Calculated properties

Calculations on a gallium-site vacancy adjacent to an interstitial fluorine atom (V(Ga)–Fᵢ) in gallium nitride (charge -1, spin 1/2, about C1 symmetry, nucleus: Ga with 4 N at 1.92 to 1.96 Å, 1.92 Å from the atom with the most spin) with DD-PBE0 on HSE06 geometries yield a nuclear quadrupole coupling constant (NQCC) of gallium-69 of 12.1 MHz and a net spin within the atom's Voronoi cell of -0.005 electrons.
With DD-PBE0 on HSE06 geometries, we obtain for nitrogen incorporated on the oxygen sublattice adjacent to a gallium-site vacancy (N(O)–V(Ga)) in monoclinic gallium oxide (charge +3, spin 1/2, on the Ga site with 4 O at a mean 1.84 Å and the O site with 3 Ga at a mean 1.91 Å, about Cs symmetry, nucleus: Ga with 5 O at 1.89 to 2.03 Å, 3.27 Å from the atom with the most spin, mean of 2 alike) a nuclear quadrupole coupling constant (NQCC) of gallium-69 of 18.8 MHz and a net spin within the atom's Voronoi cell of 0.002 electrons.
Calculations on fluorine incorporated on the oxygen sublattice adjacent to nitrogen incorporated on the oxygen sublattice (F(O)–N(O)) in IGZO (P2/m) (Ga and Zn ordered in rows, charge +1, spin 1/2, on the O site with 2 Ga and 2 Zn at a mean 2.03 Å and the O site with 3 In and 1 Zn at a mean 2.12 Å, about Cs symmetry, nucleus: Ga with 4 O at 1.87 to 2.21 Å and 1 N at 1.92 Å, 1.92 Å from the atom with the most spin, mean of 2 alike) with DD-PBE0 on HSE06 geometries yield a nuclear quadrupole coupling constant (NQCC) of gallium-69 of 22.3 MHz and a net spin within the atom's Voronoi cell of -0.007 electrons.